| Crystal | Symmetry | Case | Functional | Remark | net spin magnetisation per cell [μB] | Maximum local spin moment [μB] |
|---|---|---|---|---|---|---|
| Hg2ZnSTe2 | I-4m2 | Sb_S, 1 of 5 replaced | LDA | doubtful | 0.468 | 0.132 |